Calculated properties

first-order saddle point on the gas-phase protolysis pathway from WOF4 + CH3CH2OH to WO(CH3CH2O)F3 + HF, singlet path
functional: ωB97X-D3(BJ)
W-F distance (breaking bond): 2.21 Å
W-F Mayer bond order (breaking bond): 0.39
H-O distance (breaking bond): 1.20 Å
H-O Mayer bond order (breaking bond): 0.46
W-O distance (forming bond): 2.01 Å
W-O Mayer bond order (forming bond): 0.74

vapor-phase conversion of WH2(O)F2 and BH3 into WH3(O)F and BH2F by exchange of ligands
functional: ωB97X-D3(BJ)
W-F distance (reacting bond in the first reactant): 1.87 Å
W-F Mayer bond order (reacting bond in the first reactant): 0.96
Hirshfeld charge on the W in the first reactant: 0.80 e
B-H distance (reacting bond in the second reactant): 1.20 Å
B-H Mayer bond order (reacting bond in the second reactant): 0.98
Hirshfeld charge on the B in the second reactant: 0.18 e